[RPBE on rescaled r2SCAN geometries] Cu (Fm-3m), C-S pair (interstitial C and S on Cu's site), 108-site supercell (remark: not checked against measurements; only an order of magnitude, with no vibrational entropy): log₁₀ K_pair at 100 °C (dilute-limit equilibrium ratio of pair concentration to the product of isolated-solute concentrations, all per host atom) = 2.4, log₁₀ K_pair at 400 °C (dilute-limit equilibrium ratio of pair concentration to the product of isolated-solute concentrations, all per host atom) = 1.7